Computed values

With r2SCAN+rVV10, we obtain for the (331) surface of nickel (Ni) a vacuum work function of 4.57 eV. In experiments on Ni (Fm-3m), the work function is 5.15 eV (clean metal electrode).